DFT results

Formula	System	Theory	Remark	Thermochemical threshold E$_{th}$(0 K) [eV]
gas-phase dissociative ionization Pd(OH)(Me-amd) + e⁻ → Pd(OH)⁺ + Me-amd + 2 e⁻	Me-amd: N,N'-dimethylacetamidinato	PBE0-D3(BJ)//ωB97X-D3(BJ)	not checked against measurements	11.56
dissociative electron attachment to gas-phase NbCl$_5$(C$_2$H$_4$) producing NbCl$_5$⁻ and C$_2$H$_4$	-	ωB97M-V//ωB97X-D3(BJ)	not checked against measurements	-3.16